Relaxed structures from a DFT study of Se on C's site in C (Fd-3m)

They can include metastable forms and reference structures, such as a clean host or a free molecule. Learned potentials proposed many of the starting structures, and made any amorphous part.

A periodic cell (C215Se, charge -1, net moment 1 μB), relaxed in HSE06:
216
Lattice="0 0 10.6793 0 -10.6793 0 10.6793 0 0" pbc="T T T"
C 4.007 -10.235 0.435
C 7.568 -10.227 0.445
C 2.231 -8.451 0.447
C 5.789 -8.457 0.429
C 0.446 -6.669 0.45
C 4.006 -6.677 0.444
C 7.566 -6.685 0.431
C 2.222 -4.895 0.45
C 5.781 -4.903 0.441
C 9.344 -4.895 0.446
C 3.996 -3.118 0.447
C 7.563 -3.115 0.444
C 5.781 -1.335 0.441
C 0.462 -10.228 0.467
C 9.349 -8.442 0.455
C 0.447 -3.113 0.45
C 2.223 -1.334 0.452
C 9.352 -1.329 0.455
C 3.118 -9.342 1.329
C 6.675 -9.331 1.322
C 10.238 -9.336 1.343
C 1.336 -7.56 1.337
C 4.895 -7.567 1.327
C 8.456 -7.556 1.335
C 3.112 -5.786 1.335
C 6.674 -5.805 1.316
C 10.233 -5.78 1.339
C 1.332 -4.004 1.34
C 4.888 -4.009 1.331
C 8.453 -4.009 1.328
C 3.103 -2.225 1.331
C 6.67 -2.225 1.33
C 10.241 -2.224 1.333
C 1.339 -0.44 1.341
C 4.89 -0.441 1.323
C 8.454 -0.44 1.338
C 2.219 -10.23 2.216
C 5.781 -10.21 2.199
C 9.342 -10.225 2.228
C 0.445 -8.447 2.228
C 4.003 -8.449 2.217
C 7.565 -8.442 2.219
C 2.223 -6.671 2.226
C 5.782 -6.681 2.219
C 9.345 -6.669 2.228
C 0.442 -4.89 2.229
C 4 -4.896 2.225
C 7.556 -4.925 2.195
C 2.216 -3.113 2.228
C 5.779 -3.121 2.212
C 9.356 -3.109 2.209
C 0.444 -1.328 2.224
C 3.983 -1.336 2.204
C 7.556 -1.332 2.218
C 1.335 -9.337 3.11
C 4.883 -9.335 3.104
C 8.45 -9.324 3.109
C 3.111 -7.561 3.111
C 6.671 -7.565 3.116
C 10.235 -7.555 3.117
C 1.331 -5.78 3.116
C 4.889 -5.791 3.112
C 8.452 -5.788 3.115
C 3.106 -4.005 3.115
C 6.673 -4.046 3.071
C 10.231 -3.999 3.118
C 1.322 -2.221 3.116
C 4.868 -2.223 3.089
C 8.467 -2.235 3.087
C 3.088 -0.44 3.095
C 6.656 -0.407 3.078
C 10.235 -0.438 3.112
C 7.621 -3.235 3.868
C 5.671 -1.236 3.894
C 0.451 -10.223 3.999
C 3.946 -10.213 3.972
C 7.568 -10.212 4.004
C 5.78 -8.457 4.009
C 2.215 -8.442 4.001
C 9.35 -8.443 4.005
C 0.444 -6.667 4.008
C 3.998 -6.677 4.003
C 7.563 -6.676 4.008
C 2.214 -4.893 4.007
C 5.777 -4.907 4
C 9.352 -4.899 4.014
C 0.429 -3.104 4.011
C 3.99 -3.117 4.005
C 2.207 -1.333 3.998
C 9.335 -1.307 4.013
C 4.795 -0.408 4.83
C 6.667 -9.359 4.907
C 3.091 -9.33 4.885
C 10.269 -9.317 4.891
C 1.337 -7.551 4.894
C 4.889 -7.566 4.895
C 8.455 -7.565 4.9
C 3.099 -5.793 4.896
C 6.669 -5.787 4.897
C 10.234 -5.781 4.897
C 1.317 -4 4.897
C 4.859 -4.037 4.899
C 8.457 -4.007 4.886
C 3.086 -2.232 4.888
C 10.215 -2.197 4.905
C 1.329 -0.438 4.894
C 8.486 -0.353 4.882
Se 6.843 -2.036 5.087
C 5.687 -10.246 5.737
C 2.215 -10.227 5.783
C 9.401 -10.184 5.77
C 7.578 -8.465 5.803
C 0.462 -8.431 5.784
C 3.988 -8.449 5.782
C 2.215 -6.669 5.785
C 5.783 -6.683 5.787
C 9.345 -6.665 5.79
C 0.428 -4.88 5.79
C 3.976 -4.922 5.785
C 7.552 -4.888 5.789
C 2.204 -3.122 5.787
C 9.312 -3.044 5.802
C 3.954 -1.351 5.772
C 0.444 -1.324 5.794
C 5.651 -3.228 5.881
C 6.3 -0.704 6.441
C 1.341 -9.331 6.679
C 4.869 -9.349 6.661
C 8.559 -9.287 6.692
C 3.108 -7.561 6.674
C 6.681 -7.576 6.675
C 10.259 -7.536 6.681
C 1.325 -5.776 6.679
C 4.889 -5.799 6.68
C 8.449 -5.776 6.678
C 3.079 -4.031 6.681
C 6.648 -4.028 6.713
C 10.21 -3.973 6.683
C 4.775 -2.303 6.715
C 1.326 -2.225 6.68
C 7.643 -0.669 6.679
C 3.094 -0.448 6.672
C 10.264 -0.428 6.695
C 8.413 -2.071 6.842
C 5.803 -8.49 7.546
C 0.464 -10.219 7.577
C 3.987 -10.238 7.562
C 7.831 -10.244 7.604
C 2.227 -8.447 7.567
C 9.396 -8.411 7.573
C 0.451 -6.657 7.568
C 4.007 -6.688 7.565
C 7.566 -6.677 7.568
C 2.21 -4.908 7.569
C 5.777 -4.919 7.59
C 9.332 -4.877 7.568
C 3.933 -3.157 7.589
C 0.448 -3.113 7.579
C 7.544 -3.088 7.606
C 5.649 -1.403 7.561
C 2.213 -1.337 7.572
C 9.438 -1.319 7.673
C 6.719 -9.404 8.412
C 4.907 -7.586 8.449
C 3.112 -9.344 8.455
C 10.268 -9.323 8.476
C 1.341 -7.553 8.46
C 8.469 -7.559 8.454
C 3.115 -5.793 8.457
C 6.672 -5.798 8.465
C 10.231 -5.773 8.457
C 1.33 -4.011 8.461
C 4.876 -4.018 8.467
C 8.445 -3.993 8.469
C 3.085 -2.238 8.471
C 6.643 -2.214 8.462
C 10.28 -2.227 8.498
C 4.858 -0.463 8.455
C 1.343 -0.44 8.468
C 8.589 -0.413 8.567
C 5.798 -10.26 9.317
C 4.011 -8.462 9.339
C 7.582 -8.475 9.328
C 2.229 -6.674 9.348
C 5.789 -6.691 9.343
C 9.346 -6.667 9.348
C 0.441 -4.893 9.35
C 2.228 -10.23 9.351
C 9.413 -10.211 9.416
C 0.462 -8.44 9.356
C 3.999 -4.906 9.352
C 7.561 -4.895 9.351
C 2.213 -3.12 9.358
C 5.768 -3.114 9.355
C 9.351 -3.112 9.36
C 0.472 -1.333 9.377
C 3.982 -1.34 9.354
C 7.579 -1.315 9.355
C 4.905 -9.353 10.216
C 1.344 -9.337 10.244
C 3.12 -7.566 10.233
C 6.682 -7.581 10.218
C 10.239 -7.555 10.24
C 1.335 -5.783 10.238
C 4.894 -5.795 10.233
C 8.454 -5.784 10.235
C 3.109 -4.01 10.239
C 6.667 -4.006 10.236
C 10.235 -4.005 10.243
C 4.882 -2.227 10.24
C 8.457 -2.221 10.242
C 3.108 -0.446 10.24
C 6.68 -0.445 10.233
C 8.474 -9.336 10.251
C 1.342 -2.226 10.252
C 10.271 -0.435 10.275

A periodic cell (C215Se, charge -2), relaxed in HSE06:
216
Lattice="0 0 10.6793 0 -10.6793 0 10.6793 0 0" pbc="T T T"
C 1.944 -4.721 0.136
C 0.438 -10.239 0.442
C 4.002 -10.235 0.447
C 7.562 -10.232 0.446
C 9.337 -8.46 0.442
C 0.426 -6.673 0.426
C 4.076 -6.748 0.372
C 7.566 -6.672 0.447
C 9.336 -4.891 0.432
C 0.399 -3.078 0.414
C 7.569 -3.106 0.446
C 2.224 -1.338 0.436
C 5.787 -1.332 0.448
C 9.333 -1.322 0.44
C 2.219 -8.456 0.451
C 5.793 -8.458 0.453
C 5.793 -4.887 0.467
C 3.993 -3.134 0.456
C 10.212 -9.367 1.333
C 3.112 -9.345 1.337
C 6.678 -9.346 1.337
C 4.904 -7.575 1.344
C 8.454 -7.566 1.335
C 6.687 -5.78 1.345
C 10.23 -5.788 1.319
Se 3.139 -5.491 1.31
C 1.267 -3.976 1.255
C 8.459 -4.001 1.333
C 3.122 -2.232 1.327
C 6.704 -2.198 1.343
C 10.217 -2.208 1.32
C 1.336 -0.451 1.33
C 4.897 -0.445 1.337
C 8.453 -0.438 1.334
C 1.301 -7.605 1.36
C 4.976 -3.956 1.4
C 2.223 -10.244 2.226
C 5.787 -10.232 2.228
C 9.339 -10.245 2.221
C 0.414 -8.486 2.215
C 3.998 -8.456 2.23
C 7.569 -8.457 2.228
C 5.807 -6.668 2.245
C 9.343 -6.679 2.222
C 0.453 -4.907 2.194
C 7.58 -4.889 2.234
C 2.256 -3.145 2.193
C 5.852 -3.065 2.247
C 9.351 -3.112 2.218
C 0.45 -1.343 2.215
C 4.013 -1.338 2.225
C 7.58 -1.321 2.225
C 2.034 -6.912 2.415
C 4.313 -4.721 2.505
C 1.331 -9.362 3.118
C 4.894 -9.344 3.118
C 8.457 -9.348 3.116
C 3.089 -7.605 3.148
C 6.687 -7.566 3.122
C 10.226 -7.574 3.115
C 1.317 -5.827 3.132
C 8.464 -5.785 3.116
C 6.717 -3.99 3.141
C 10.248 -4.013 3.101
C 1.35 -2.246 3.099
C 4.921 -2.205 3.13
C 8.468 -2.22 3.116
C 3.119 -0.451 3.113
C 10.239 -0.452 3.111
C 6.683 -0.438 3.119
C 4.992 -5.766 3.211
C 3.194 -3.976 3.182
C 0.447 -10.245 4.002
C 4.007 -10.239 4.011
C 7.569 -10.232 4.006
C 2.234 -8.486 4.035
C 5.787 -8.454 4.009
C 9.344 -8.459 4.004
C 0.427 -6.68 4.022
C 4.023 -6.673 4.023
C 7.58 -6.674 4.015
C 2.255 -4.907 3.996
C 9.354 -4.896 4.003
C 0.458 -3.126 3.991
C 7.589 -3.107 4.015
C 2.234 -1.343 3.999
C 5.798 -1.323 4.013
C 9.354 -1.336 4.001
C 5.862 -4.896 4.075
C 4.035 -3.078 4.05
C 3.116 -9.367 4.916
C 6.677 -9.343 4.898
C 10.237 -9.349 4.891
C 1.334 -7.574 4.903
C 4.9 -7.566 4.905
C 8.459 -7.568 4.897
C 3.13 -5.788 4.898
C 6.718 -5.781 4.935
C 10.224 -5.789 4.904
C 1.348 -4.013 4.88
C 4.927 -3.994 4.927
C 8.47 -4.001 4.898
C 3.129 -2.208 4.912
C 6.687 -2.219 4.901
C 10.243 -2.228 4.885
C 1.338 -0.452 4.889
C 4.901 -0.439 4.901
C 8.46 -0.444 4.893
C 2.228 -10.245 5.789
C 5.787 -10.23 5.789
C 9.346 -10.234 5.782
C 0.445 -8.459 5.784
C 4.007 -8.46 5.792
C 7.566 -8.454 5.787
C 2.227 -6.679 5.785
C 5.796 -6.674 5.796
C 9.34 -6.674 5.789
C 0.446 -4.896 5.774
C 4.017 -4.891 5.792
C 7.586 -4.894 5.801
C 2.231 -3.112 5.778
C 5.8 -3.106 5.802
C 9.351 -3.113 5.777
C 0.448 -1.336 5.774
C 4.009 -1.322 5.795
C 7.57 -1.33 5.787
C 1.333 -9.348 6.672
C 4.896 -9.343 6.68
C 8.454 -9.344 6.674
C 3.114 -7.566 6.674
C 6.676 -7.565 6.68
C 10.231 -7.568 6.669
C 1.333 -5.785 6.664
C 4.899 -5.783 6.68
C 8.454 -5.783 6.674
C 3.116 -4.001 6.67
C 6.683 -3.999 6.683
C 10.23 -4.001 6.658
C 1.333 -2.22 6.661
C 4.9 -2.217 6.68
C 8.457 -2.222 6.672
C 3.115 -0.438 6.676
C 6.676 -0.442 6.677
C 10.235 -0.444 6.668
C 0.434 -6.674 7.549
C 2.215 -4.889 7.548
C 9.327 -4.894 7.543
C 0.434 -3.107 7.539
C 2.224 -1.321 7.548
C 0.443 -10.232 7.56
C 4.003 -10.232 7.566
C 7.563 -10.231 7.566
C 2.221 -8.457 7.559
C 5.784 -8.453 7.568
C 9.342 -8.454 7.563
C 4.002 -6.672 7.563
C 7.565 -6.671 7.563
C 5.786 -4.89 7.567
C 4.003 -3.106 7.559
C 7.563 -3.11 7.565
C 5.784 -1.33 7.57
C 9.342 -1.33 7.558
C 3.112 -9.346 8.45
C 1.327 -7.566 8.442
C 3.104 -5.78 8.441
C 6.68 -5.782 8.449
C 10.194 -5.781 8.41
C 1.308 -3.99 8.411
C 8.445 -3.999 8.445
C 3.106 -2.198 8.425
C 10.227 -2.219 8.441
C 1.33 -0.438 8.445
C 6.671 -9.342 8.457
C 10.231 -9.343 8.451
C 4.894 -7.56 8.453
C 8.448 -7.565 8.452
C 4.887 -4.001 8.453
C 6.671 -2.222 8.457
C 4.893 -0.441 8.458
C 8.451 -0.442 8.452
C 2.221 -10.232 9.342
C 5.781 -10.231 9.347
C 9.339 -10.23 9.341
C 0.44 -8.454 9.341
C 3.996 -8.458 9.335
C 7.56 -8.453 9.345
C 2.204 -6.668 9.321
C 5.801 -6.667 9.328
C 9.332 -6.674 9.333
C 0.374 -4.897 9.267
C 3.982 -4.887 9.335
C 7.561 -4.89 9.342
C 2.202 -3.065 9.277
C 5.779 -3.113 9.349
C 9.326 -3.106 9.328
C 0.436 -1.323 9.331
C 4.001 -1.332 9.342
C 7.559 -1.33 9.344
C 1.238 -5.766 10.136
C 1.331 -9.344 10.234
C 4.891 -9.342 10.237
C 8.449 -9.343 10.232
C 3.105 -7.575 10.224
C 6.675 -7.56 10.234
C 10.223 -7.566 10.229
C 4.904 -5.777 10.224
C 8.449 -5.783 10.229
C 3.049 -3.956 10.153
C 6.675 -4.001 10.241
C 10.201 -3.994 10.202
C 1.319 -2.206 10.207
C 4.89 -2.227 10.238
C 8.448 -2.217 10.228
C 3.112 -0.445 10.232
C 6.67 -0.441 10.236
C 10.228 -0.439 10.227
